Q: What does DFT (PBEsol) give for MgCdO2 in R3m?
A: The transverse speed of sound in a polycrystal is 2.374 km/s and the elastic Debye temperature is 331.8 K.

Task: estimate the DFT (PBEsol) result for LuInO2F2 in Pc.
Answer: transverse speed of sound in a polycrystal 2.457 km/s and elastic Debye temperature 349.9 K

Q: What does DFT (PBEsol) give for Sc4Se3STe2 in C2?
A: The transverse speed of sound in a polycrystal is 2.572 km/s and the elastic Debye temperature is 288.8 K.

Q: What does DFT (PBEsol) give for BaCaW2O8 in I-4?
A: The transverse speed of sound in a polycrystal is 2.034 km/s and the elastic Debye temperature is 277.5 K.

Task: estimate the DFT (PBEsol) result for SrLaPd6Au4 in Immm.
Answer: transverse speed of sound in a polycrystal 2.127 km/s and elastic Debye temperature 265.7 K

Task: estimate the DFT (PBEsol) result for MnScAlS2Se2 in P1.
Answer: transverse speed of sound in a polycrystal 1.704 km/s and elastic Debye temperature 196.4 K

Task: estimate the DFT (r2SCAN) result for hcp lead in P6_3/mmc (started as C2/m).
Answer: transverse speed of sound in a polycrystal 1.002 km/s and elastic Debye temperature 107.3 K
Experimentally, Pb (Fm-3m) has a transverse speed of sound of 690 m/s (298 K, rolled) and a Debye temperature of 90 K (calorimetric).